formula  space group  case  functional  result
FeCo3La4O12  P-1  point defect O_i  r²SCAN+U  Eb of one added O atom -1.37 eV; partial atomic volume of a single added O atom 10.9 Å3; ΔM_tot of the cell on adding one O atom 0.00 μB; magnitude of the volume change on inserting one O atom 10.95 Å3
ordered Zr0.75Ti0.25N  R-3m  point defect O_i  r2SCAN  Eb of one added O atom 0.60 eV; partial atomic volume of a single added O atom 11.2 Å3; ΔM_tot of the cell on adding one O atom 0.00 μB
eta-Ta2N3  Pnma  interstitial O  r2SCAN  Eb of one added O atom -1.00 eV; partial atomic volume of a single added O atom 12.7 Å3; ΔM_tot of the cell on adding one O atom 0.00 μB
ordered Zr4.5Ti0.5In  P4/mmm  point defect O_i  r2SCAN  Eb of one added O atom 6.07 eV; partial atomic volume of a single added O atom 1.2 Å3; ΔM_tot of the cell on adding one O atom 0.00 μB